Relaxed structures from a DFT study of S on C's site at the 90° Shockley partial in C (Fd-3m)

They can include metastable forms and reference structures, such as a clean host or a free molecule. Learned potentials proposed many of the starting structures, and made any amorphous part.

The defect in the dipole's cell (C575S, charge -1, net moment 1 μB), relaxed in r2SCAN:
576
Lattice="12.3639 -12.4029 0.0097 13.8274 12.4029 -0.0127 0 0 10.0687" pbc="T T T"
C 12.924 -10.569 0.018
C 14.335 -10.036 0.018
C 9.91 -8.523 0.011
C 14.276 -8.493 0.013
C 11.36 -7.992 0.012
C 15.699 -7.962 0.011
C 11.339 -6.439 0.008
C 15.688 -6.437 0.009
C 12.799 -5.924 0.009
C 17.129 -5.933 0.005
C 12.821 -4.379 0.009
C 17.148 -4.415 0.011
C 14.288 -3.873 0.008
C 18.596 -3.937 0.025
C 9.899 -3.84 0.004
C 22.845 -2.454 0.013
C 18.638 -2.413 0.038
C 9.963 -2.287 0.007
C 14.36 -2.33 0.006
C 2.359 -1.81 0.016
C 11.482 -1.789 0.007
C 15.831 -1.834 0
C 2.194 -0.244 0.034
C 11.634 -0.245 0.017
C 0.706 0.265 0.019
C 4.979 0.319 0.046
C 13.121 0.26 0.003
C 13.254 1.806 0.004
C 22.382 1.754 -0.005
C 4.833 1.892 0.008
C 8.998 1.926 0.018
C 14.74 2.317 -0.001
C 23.821 2.323 0.012
C 10.432 2.373 0.007
C 19.251 3.849 0.009
C 10.487 3.896 0.006
C 14.812 3.864 -0.001
C 20.751 4.349 -0.006
C 11.933 4.391 0.003
C 16.293 4.378 -0.003
C 7.639 5.939 0.003
C 11.957 5.921 0.005
C 16.313 5.933 -0.002
C 9.084 6.422 0.017
C 13.4 6.439 0.001
C 17.782 6.46 -0.002
C 9.084 7.924 0.035
C 13.384 7.98 0.001
C 17.764 8.02 -0.005
C 10.513 8.439 0.009
C 14.82 8.509 -0.002
C 14.757 10.055 0
C 11.866 10.529 0
C 20.088 -1.995 0.149
C 19.167 2.284 0.083
C 8.778 0.445 0.174
C 20.442 -0.541 0.455
C 7.274 0.457 0.843
C 21.916 -0.481 1.116
C 6.946 1.942 1.139
C 7.663 -3.811 1.231
C 7.676 -2.231 1.202
C 9.267 -1.74 1.249
C 18.105 -0.322 1.231
C 15.297 0.242 1.241
C 8.327 2.471 1.25
C 5.481 4.456 1.233
C 10.757 -10.589 1.274
C 12.178 -10.052 1.277
C 12.107 -8.505 1.271
C 16.424 -8.47 1.263
C 9.146 -8.027 1.265
C 13.543 -7.981 1.271
C 9.128 -6.449 1.261
C 13.525 -6.439 1.268
C 17.842 -6.443 1.258
C 19.285 -5.964 1.271
C 6.177 -5.933 1.263
C 10.602 -5.925 1.266
C 14.971 -5.925 1.268
C 19.294 -4.468 1.285
C 10.62 -4.364 1.266
C 14.994 -4.391 1.267
C 6.169 -4.342 1.255
C 20.731 -3.997 1.33
C 12.105 -3.86 1.267
C 16.447 -3.895 1.267
C 16.51 -2.357 1.264
C 3.128 -2.315 1.274
C 12.175 -2.313 1.268
C 22.133 -1.977 1.276
C 17.96 -1.885 1.273
C 4.589 -1.757 1.282
C 13.667 -1.808 1.264
C 13.802 -0.263 1.257
C 4.435 -0.196 1.343
C 9.519 -0.191 1.312
C 24.747 0.24 1.257
C 2.89 0.295 1.305
C 10.977 0.281 1.283
C 19.895 1.697 1.322
C 11.103 1.829 1.269
C 15.438 1.789 1.256
C 2.712 1.857 1.27
C 21.529 2.217 1.253
C 12.566 2.327 1.264
C 16.949 2.286 1.257
C 4.1 2.404 1.261
C 17.02 3.849 1.255
C 21.489 3.816 1.251
C 12.636 3.869 1.262
C 8.347 3.955 1.261
C 9.786 4.418 1.266
C 14.1 4.381 1.259
C 18.517 4.365 1.265
C 9.803 5.925 1.273
C 14.124 5.927 1.259
C 18.525 5.94 1.259
C 11.24 6.43 1.267
C 15.582 6.449 1.256
C 11.23 7.952 1.269
C 15.564 8.001 1.257
C 12.652 8.487 1.262
C 17.018 8.537 1.255
C 12.596 10.027 1.259
C 14.004 10.567 1.259
C 13.856 12.137 1.261
C 20.733 -2.513 1.373
C 19.56 0.141 1.462
C 7.372 -0.159 2.317
C 7.022 -1.696 2.449
C 6.205 2.469 2.437
C 12.926 -10.567 2.534
C 14.337 -10.033 2.537
C 9.902 -8.529 2.524
C 14.276 -8.493 2.53
C 11.358 -7.996 2.527
C 15.7 -7.968 2.526
C 6.916 -6.46 2.52
C 11.338 -6.442 2.525
C 15.687 -6.442 2.526
C 8.39 -5.922 2.516
C 12.798 -5.926 2.526
C 17.124 -5.94 2.521
C 12.821 -4.38 2.525
C 17.14 -4.429 2.527
C 8.396 -4.337 2.508
C 18.579 -3.966 2.534
C 14.288 -3.873 2.525
C 5.432 -3.811 2.519
C 9.893 -3.835 2.524
C 18.6 -2.48 2.544
C 22.834 -2.421 2.54
C 9.947 -2.278 2.53
C 14.358 -2.331 2.522
C 5.39 -2.215 2.512
C 2.35 -1.81 2.528
C 11.475 -1.786 2.532
C 15.823 -1.833 2.519
C 15.951 -0.283 2.503
C 24.039 -0.298 2.491
C 2.188 -0.242 2.54
C 11.626 -0.244 2.546
C 17.41 0.188 2.474
C 22.495 0.187 2.454
C 0.712 0.266 2.526
C 13.123 0.26 2.53
C 17.649 1.742 2.529
C 13.255 1.805 2.523
C 22.33 1.756 2.496
C 4.808 1.943 2.527
C 8.966 1.875 2.517
C 10.416 2.349 2.525
C 14.74 2.313 2.516
C 23.794 2.318 2.509
C 19.257 3.823 2.537
C 10.478 3.885 2.523
C 14.813 3.862 2.515
C 6.202 3.964 2.474
C 20.752 4.35 2.515
C 7.632 4.449 2.512
C 11.929 4.384 2.521
C 16.298 4.374 2.513
C 7.64 5.947 2.526
C 11.954 5.917 2.522
C 16.317 5.935 2.513
C 9.085 6.424 2.539
C 13.398 6.438 2.518
C 17.791 6.466 2.512
C 13.382 7.979 2.518
C 17.775 8.038 2.51
C 10.506 8.454 2.535
C 14.818 8.509 2.515
C 14.753 10.054 2.515
C 11.854 10.54 2.515
C 8.825 0.316 2.553
C 19.246 2.232 2.571
C 9.085 7.925 2.558
C 19.983 -1.957 2.658
C 5.029 0.447 2.698
C 19.653 -0.462 2.948
C 6.521 0.453 3.376
C 18.151 -0.446 3.616
C 7.668 -2.228 3.749
C 6.849 1.931 3.671
C 10.734 -10.59 3.784
C 12.168 -10.053 3.789
C 12.102 -8.506 3.787
C 16.423 -8.464 3.79
C 9.154 -8.009 3.783
C 13.541 -7.983 3.788
C 9.134 -6.441 3.778
C 13.523 -6.441 3.786
C 17.844 -6.44 3.778
C 19.286 -5.953 3.792
C 6.176 -5.931 3.776
C 10.605 -5.921 3.782
C 14.969 -5.928 3.785
C 10.622 -4.364 3.781
C 14.991 -4.396 3.785
C 19.294 -4.45 3.803
C 6.169 -4.344 3.773
C 20.729 -3.965 3.829
C 12.107 -3.86 3.783
C 16.439 -3.903 3.784
C 7.659 -3.811 3.766
C 16.495 -2.377 3.784
C 3.117 -2.321 3.778
C 12.18 -2.315 3.785
C 17.929 -1.93 3.775
C 22.095 -1.9 3.79
C 4.557 -1.757 3.777
C 13.67 -1.807 3.782
C 9.228 -1.74 3.808
C 13.808 -0.262 3.783
C 21.947 -0.321 3.752
C 4.287 -0.189 3.841
C 15.295 0.244 3.769
C 24.732 0.245 3.759
C 2.841 0.29 3.808
C 10.928 0.287 3.818
C 20.119 1.731 3.844
C 11.092 1.829 3.788
C 15.437 1.791 3.774
C 2.708 1.861 3.788
C 12.561 2.325 3.779
C 16.954 2.291 3.769
C 21.577 2.292 3.786
C 4.1 2.42 3.788
C 8.291 2.391 3.76
C 8.329 3.918 3.77
C 12.633 3.868 3.777
C 17.019 3.852 3.77
C 21.519 3.852 3.774
C 9.776 4.4 3.781
C 14.097 4.381 3.773
C 18.518 4.364 3.774
C 5.484 4.454 3.754
C 9.796 5.917 3.789
C 14.122 5.927 3.773
C 18.525 5.944 3.768
C 11.237 6.426 3.782
C 15.58 6.45 3.77
C 11.227 7.951 3.783
C 15.561 8 3.77
C 12.65 8.489 3.777
C 17.012 8.537 3.767
C 12.593 10.034 3.774
C 14.005 10.57 3.773
C 13.857 12.139 3.764
C 20.719 -2.456 3.866
C 9.373 -0.196 3.857
C 20.496 0.177 3.996
C 6.429 -0.177 4.83
C 9.905 -8.521 5.045
C 14.276 -8.492 5.047
C 11.359 -7.992 5.045
C 15.7 -7.96 5.045
C 6.917 -6.453 5.037
C 11.338 -6.439 5.043
C 15.689 -6.435 5.044
C 8.393 -5.922 5.033
C 12.799 -5.924 5.044
C 17.13 -5.929 5.039
C 12.821 -4.379 5.043
C 17.149 -4.41 5.046
C 8.402 -4.345 5.024
C 14.289 -3.872 5.043
C 5.4 -3.838 5.031
C 9.899 -3.84 5.038
C 22.828 -2.426 5.043
C 5.342 -2.286 5.025
C 9.963 -2.287 5.042
C 14.361 -2.328 5.041
C 2.358 -1.808 5.049
C 11.482 -1.79 5.041
C 15.834 -1.832 5.037
C 6.798 -1.721 4.96
C 16.003 -0.288 5.006
C 24.085 -0.288 5.021
C 17.558 0.199 4.97
C 22.637 0.19 4.993
C 13.121 0.26 5.038
C 17.683 1.75 5
C 13.25 1.806 5.035
C 22.356 1.765 5.047
C 4.833 1.893 5.042
C 19.245 2.247 5.039
C 14.732 2.316 5.027
C 23.801 2.33 5.041
C 6.207 2.449 4.969
C 10.431 2.373 5.041
C 19.255 3.844 5.027
C 10.486 3.896 5.04
C 14.808 3.865 5.028
C 6.198 3.954 5.003
C 7.632 4.44 5.026
C 11.933 4.391 5.037
C 16.289 4.382 5.023
C 20.75 4.362 5.029
C 7.639 5.942 5.036
C 11.956 5.921 5.038
C 16.31 5.938 5.024
C 9.082 6.428 5.049
C 13.399 6.441 5.034
C 17.779 6.474 5.019
C 13.383 7.982 5.034
C 17.761 8.028 5.021
C 10.504 8.455 5.037
C 14.819 8.511 5.031
C 14.756 10.056 5.033
C 11.855 10.54 5.03
C 12.922 -10.567 5.051
C 14.335 -10.035 5.052
C 18.597 -3.926 5.059
C 18.635 -2.394 5.071
C 2.193 -0.243 5.068
C 11.634 -0.245 5.051
C 0.705 0.266 5.052
C 4.98 0.319 5.081
C 8.998 1.926 5.053
C 9.079 7.936 5.064
C 20.077 -1.934 5.165
C 8.778 0.445 5.208
C 20.407 -0.443 5.464
C 7.274 0.457 5.877
C 21.899 -0.45 6.14
C 7.676 -2.229 6.236
C 6.947 1.943 6.174
C 10.753 -10.587 6.303
C 12.176 -10.051 6.305
C 12.106 -8.504 6.304
C 16.424 -8.47 6.297
C 9.144 -8.02 6.301
C 13.543 -7.981 6.304
C 9.128 -6.445 6.297
C 13.525 -6.439 6.302
C 17.842 -6.442 6.292
C 19.286 -5.961 6.303
C 6.175 -5.92 6.292
C 10.603 -5.923 6.301
C 14.971 -5.925 6.302
C 19.293 -4.463 6.316
C 10.621 -4.363 6.3
C 14.995 -4.39 6.302
C 6.17 -4.337 6.287
C 12.106 -3.859 6.302
C 16.447 -3.893 6.303
C 7.663 -3.807 6.264
C 16.512 -2.354 6.302
C 3.127 -2.314 6.307
C 12.177 -2.313 6.303
C 22.121 -1.953 6.306
C 17.963 -1.879 6.315
C 4.589 -1.756 6.316
C 13.668 -1.807 6.299
C 9.267 -1.739 6.283
C 13.806 -0.262 6.291
C 18.114 -0.313 6.285
C 9.519 -0.191 6.346
C 15.304 0.246 6.275
C 24.739 0.243 6.287
C 2.89 0.295 6.339
C 10.977 0.281 6.318
C 11.103 1.829 6.303
C 15.432 1.794 6.273
C 19.864 1.757 6.346
C 2.712 1.857 6.304
C 21.515 2.236 6.314
C 12.565 2.328 6.298
C 16.932 2.3 6.262
C 4.1 2.404 6.295
C 8.328 2.472 6.284
C 21.486 3.832 6.292
C 12.635 3.87 6.295
C 17.009 3.868 6.27
C 8.347 3.956 6.294
C 9.786 4.419 6.298
C 14.098 4.382 6.29
C 18.502 4.42 6.264
C 5.481 4.457 6.267
C 9.802 5.928 6.304
C 14.123 5.928 6.291
C 18.515 5.969 6.267
C 11.239 6.432 6.297
C 15.581 6.451 6.287
C 11.228 7.956 6.297
C 15.563 8.002 6.289
C 12.65 8.489 6.293
C 17.017 8.539 6.287
C 12.593 10.031 6.289
C 14.002 10.568 6.29
C 13.852 12.138 6.291
C 20.727 -3.981 6.35
C 20.725 -2.488 6.393
C 4.435 -0.196 6.377
C 19.559 0.17 6.535
C 7.372 -0.158 7.351
C 19.063 2.451 7.445
C 8.398 -4.334 7.542
C 5.39 -2.215 7.547
C 7.022 -1.696 7.484
C 15.963 -0.277 7.541
C 24.037 -0.3 7.523
C 17.427 0.21 7.514
C 22.491 0.182 7.497
C 17.618 1.81 7.524
C 22.353 1.762 7.544
C 14.742 2.317 7.546
C 23.808 2.317 7.536
C 6.205 2.469 7.471
C 14.813 3.865 7.547
C 19.206 3.917 7.513
C 6.202 3.964 7.508
C 7.632 4.449 7.545
C 16.293 4.382 7.542
C 20.744 4.369 7.542
C 16.314 5.94 7.544
C 17.787 6.473 7.541
C 17.773 8.039 7.544
C 14.818 8.508 7.548
C 14.753 10.053 7.548
C 11.856 10.538 7.546
C 12.925 -10.568 7.566
C 14.336 -10.034 7.569
C 9.905 -8.525 7.557
C 14.275 -8.494 7.564
C 11.358 -7.994 7.56
C 15.699 -7.969 7.56
C 6.917 -6.452 7.553
C 11.339 -6.44 7.559
C 15.686 -6.444 7.56
C 8.392 -5.914 7.55
C 12.799 -5.925 7.56
C 17.123 -5.942 7.555
C 12.822 -4.38 7.56
C 17.138 -4.433 7.562
C 18.577 -3.972 7.568
C 14.288 -3.872 7.559
C 5.432 -3.81 7.553
C 9.894 -3.832 7.559
C 18.601 -2.491 7.581
C 22.839 -2.431 7.566
C 9.948 -2.276 7.564
C 14.36 -2.33 7.557
C 2.35 -1.812 7.562
C 11.476 -1.785 7.566
C 15.827 -1.831 7.556
C 2.188 -0.243 7.573
C 11.628 -0.243 7.58
C 0.71 0.265 7.558
C 8.825 0.316 7.588
C 13.126 0.262 7.564
C 13.257 1.807 7.555
C 4.808 1.942 7.561
C 8.967 1.875 7.552
C 10.417 2.35 7.559
C 10.478 3.886 7.557
C 11.93 4.385 7.554
C 7.64 5.947 7.558
C 11.954 5.918 7.554
C 9.085 6.426 7.567
C 13.399 6.438 7.551
C 9.085 7.926 7.583
C 13.382 7.979 7.551
C 10.508 8.45 7.559
C 19.996 -1.994 7.686
C 5.029 0.446 7.732
C 19.697 -0.536 8.015
C 6.521 0.453 8.411
C 18.183 -0.434 8.658
S 19.873 1.538 8.745
C 6.849 1.931 8.705
C 10.746 -10.593 8.819
C 12.172 -10.055 8.823
C 12.103 -8.507 8.821
C 16.422 -8.466 8.824
C 9.157 -7.998 8.815
C 13.541 -7.983 8.822
C 9.14 -6.434 8.812
C 13.523 -6.442 8.82
C 17.844 -6.443 8.812
C 19.286 -5.958 8.826
C 6.175 -5.93 8.813
C 10.607 -5.917 8.816
C 14.968 -5.929 8.819
C 19.295 -4.459 8.837
C 10.625 -4.362 8.816
C 14.991 -4.398 8.819
C 6.169 -4.344 8.809
C 12.108 -3.858 8.817
C 16.438 -3.906 8.819
C 7.659 -3.81 8.801
C 16.498 -2.38 8.819
C 3.118 -2.324 8.814
C 12.181 -2.314 8.819
C 7.668 -2.228 8.784
C 22.131 -1.95 8.828
C 17.932 -1.936 8.811
C 4.557 -1.758 8.812
C 13.671 -1.806 8.816
C 9.228 -1.74 8.843
C 21.999 -0.399 8.81
C 13.81 -0.261 8.816
C 15.297 0.246 8.804
C 24.736 0.24 8.795
C 2.84 0.289 8.841
C 11.094 1.829 8.822
C 15.439 1.796 8.809
C 2.707 1.86 8.822
C 12.565 2.326 8.814
C 16.945 2.312 8.801
C 21.707 2.319 8.815
C 4.099 2.419 8.822
C 8.291 2.391 8.794
C 21.531 3.846 8.805
C 8.33 3.918 8.803
C 12.635 3.869 8.813
C 17.012 3.864 8.805
C 9.777 4.401 8.815
C 14.1 4.381 8.809
C 18.504 4.39 8.806
C 5.483 4.452 8.788
C 9.797 5.917 8.821
C 14.123 5.926 8.809
C 18.52 5.95 8.808
C 11.239 6.424 8.814
C 15.581 6.448 8.806
C 11.23 7.946 8.815
C 15.562 7.998 8.806
C 12.652 8.486 8.81
C 17.013 8.532 8.804
C 12.597 10.029 8.808
C 14.007 10.567 8.806
C 13.859 12.137 8.798
C 20.736 -3.985 8.863
C 20.738 -2.495 8.901
C 4.286 -0.19 8.875
C 9.373 -0.195 8.891
C 10.929 0.287 8.852
C 20.621 -0.043 9.135
C 6.428 -0.177 9.865
C 6.797 -1.722 9.995
C 15.998 -0.29 10.04
C 17.551 0.198 10.001
C 22.663 0.162 10.036
C 6.207 2.448 10.003
C 6.197 3.953 10.037
C 6.918 -6.46 10.071
C 8.394 -5.923 10.067
C 8.401 -4.346 10.059
C 5.4 -3.842 10.068
C 5.342 -2.288 10.06
C 24.1 -0.299 10.064
C 17.659 1.762 10.057
C 7.631 4.438 10.061
